EuGaSn (space group #194) was studied in r2SCAN meta-GGA, where its r²SCAN fraction of the positive part of CTE(300 K) compensated by modes with γi < 0 equals 0.00 %, its αV/3 at 300 K (r2SCAN, full QHA) equals 15.4 10⁻⁶/K and its Eα² at 300 K (Young's modulus E, mean linear CTE α from r2SCAN) equals 16.6 J/(m³ K²).
fergusonite YNbO4 (space group C2/c) was studied in r2SCAN meta-GGA, where its r²SCAN fraction of the positive part of CTE(300 K) compensated by modes with γi < 0 equals 0.00 %, its αV/3 at 300 K (r2SCAN, full QHA) equals 10.2 10⁻⁶/K and its mean (∂P/∂T)_V (300–1000 K, r2SCAN) equals 4.59 MPa/K.